Calculated properties

crystal  symmetry  system  theory  remark  result
orthorhombic Ca2MnNi4Ge3  C222, no. 21  point defect Y_Ca, site fraction 1/6  DFT-r2SCAN  not the ground state  density of states within about 0.4 eV of the Fermi energy 0.624 states/eV per atom; electron spin polarization in an energy window around EF 0.33 %; total magnetization of the cell 11.89 μB; largest atomic spin magnetic moment 3.875 μB
rhombohedral Pt3Ag5  R-3m, no. 166  point defect Cu_Ag (site 1 of 3), site fraction 1/20  DFT (LDA)  -  density of states within about 0.4 eV of the Fermi energy 0.450 states/eV per atom
tetragonal Y2Sn3Sb  I41/amd, no. 141  -  DFT-HSE06  -  density of states within about 0.4 eV of the Fermi energy 0.306 states/eV per atom
tetragonal Ca3LaY4C16  I4mm, no. 107  -  DFT-PBEsol  -  density of states within about 0.4 eV of the Fermi energy 0.208 states/eV per atom; mixing energy relative to LaYC4 and CaYC4 in the P4/nmm structure 1.970 meV/atom
hexagonal Sc2Co3Si  P63/mmc, no. 194  -  DFT (LDA)  -  density of states within about 0.4 eV of the Fermi energy 0.990 states/eV per atom
tetragonal Hf2Ir2Co2ZnIn  P-4m2, no. 115  -  DFT-PBEsol  -  density of states within about 0.4 eV of the Fermi energy 0.438 states/eV per atom; electron spin polarization in an energy window around EF 28.68 %; largest atomic spin magnetic moment 0.619 μB
hexagonal Ta2Fe3Ga  P63/mmc, no. 194  -  r2SCAN+rVV10  -  density of states within about 0.4 eV of the Fermi energy 0.668 states/eV per atom; electron spin polarization in an energy window around EF 47.01 %; largest atomic spin magnetic moment 2.081 μB
orthorhombic La2Pd3ZnSn4  C222, no. 21  point defect Sb_Sn (site 1 of 3), site fraction 1/12  DFT-r2SCAN  -  density of states within about 0.4 eV of the Fermi energy 0.423 states/eV per atom
hexagonal W4C3Si  P63/mmc, no. 194  point defect In_Si, In doping level: 25%  DFT-PBEsol  -  density of states within about 0.4 eV of the Fermi energy 0.516 states/eV per atom
monoclinic Co2Ni2GeSi3  Pm, no. 6  point defect V_Si⁰ (next to 4 Co, 2 Ge and 2 Ni), 32-atom simulation cell  DFT-HSE06  -  density of states within about 0.4 eV of the Fermi energy 0.224 states/eV per atom
Mn2CoGe  P4/mmm  neutral Co vacancy, 32-atom cell  DFT-r2SCAN  -  density of states within about 0.4 eV of the Fermi energy 0.604 states/eV per atom; electron spin polarization in an energy window around EF -30.72 %; total magnetization of the cell 55.58 μB; largest atomic spin magnetic moment 3.007 μB
tetragonal Ta2MoAlN2  P4/nmm, no. 129  point defect V_Al⁰, 48-atom simulation cell  DFT-PBEsol  -  density of states within about 0.4 eV of the Fermi energy 0.292 states/eV per atom
L12 TiAl3  Pm-3m  Na substituting for Ti, 1 in 8  DFT-PBEsol  -  density of states within about 0.4 eV of the Fermi energy 0.492 states/eV per atom
hexagonal MgCu6Al  P-6m2, no. 187  -  HSE03  -  density of states within about 0.4 eV of the Fermi energy 0.253 states/eV per atom
trigonal NbMo3Se6Te2  P3m1, no. 156  point defect V_Te⁰ (site 2 of 2), 36-atom simulation cell  HISS  -  density of states within about 0.4 eV of the Fermi energy 0.216 states/eV per atom
tetragonal Ni7PtSi4  I-42m, no. 121  -  DFT-r2SCAN  -  density of states within about 0.4 eV of the Fermi energy 0.475 states/eV per atom; mixing energy relative to Pt2Si and Ni2Si in the I4/mmm structure -1.042 meV/atom
orthorhombic CoNiSi  Pnma, no. 62  -  vdW-DF-C09  -  density of states within about 0.4 eV of the Fermi energy 0.799 states/eV per atom
orthorhombic Sc3SiSe2  Immm, no. 71  point defect S_Se, S doping level: 10%  r2SCAN+D3(BJ)-ATM  -  density of states within about 0.4 eV of the Fermi energy 0.323 states/eV per atom
tetragonal Ca2YCu2  P4/mbm, no. 127  point defect O_i⁰, 30-atom simulation cell  r2SCAN-L  -  density of states within about 0.4 eV of the Fermi energy 0.700 states/eV per atom
Hf2InN  R-3m  O substituting for N, 1 in 7  DFT-PBEsol  -  density of states within about 0.4 eV of the Fermi energy 0.384 states/eV per atom
NiAs-type niobium monosulfide  -  point defect Cl_S, site fraction 1/18  DFT-HSE06  -  density of states within about 0.4 eV of the Fermi energy 0.511 states/eV per atom
orthorhombic BaIr2Ga3  Cmcm, no. 63  point defect Al_Ga (6-fold site), site fraction 1/12  DFT-PBEsol  -  density of states within about 0.4 eV of the Fermi energy 0.438 states/eV per atom
hexagonal Ni2PTe2  P63/mmc, no. 194  point defect Fe_Ni, site fraction 1/12  r2SCAN+D3(BJ)  -  density of states within about 0.4 eV of the Fermi energy 0.532 states/eV per atom
Rh3Ni  Pmmm  neutral Rh-on-Ni antisite, 32-atom cell  DFT-r2SCAN  -  density of states within about 0.4 eV of the Fermi energy 1.482 states/eV per atom